Calculated properties

| compound | symmetry | theory | result |
|---|---|---|---|
| Ca₂YZn | #99 | r²SCAN | saturation magnetization 0.080 T; spin polarisation at the Fermi level -7 % |
| CaRhO3 | P21/m | r²SCAN | saturation magnetization 0.21 T; spin polarisation at the Fermi level -100 % |
| Li₃MnU₃S₈ | #166 | r²SCAN | saturation magnetization 0.43 T; spin polarisation at the Fermi level 100 % |
| MnAuZn₂ | #119 | r²SCAN | saturation magnetization 0.78 T; spin polarisation at the Fermi level -27 % |
| CaYCr₂O₈ | #22 | r2SCAN+U | saturation magnetization 0.073 T |
| AgPuF₆ | #148 | r²SCAN | saturation magnetization 0.24 T |
| CoNiPd₁₄ | #38 | r²SCAN | saturation magnetization 0.41 T; spin polarisation at the Fermi level -74 % |
| Hg3UF6 | P-31m | r2SCAN+rVV10 | saturation magnetization 0.069 T; spin polarisation at the Fermi level 0.0 % |
| Na₃Pu₃TaS₈ | #166 | r²SCAN | saturation magnetization 0.51 T; spin polarisation at the Fermi level 100 % |
| Fe₂Pd₉In | #123 | r²SCAN | saturation magnetization 0.58 T; spin polarisation at the Fermi level -36 % |
| CsEuBrCl₂ | #127 | r2SCAN+rVV10 | saturation magnetization 0.46 T |
| La₆InSn₂ | #189 | r²SCAN | saturation magnetization 0.19 T; spin polarisation at the Fermi level 97 % |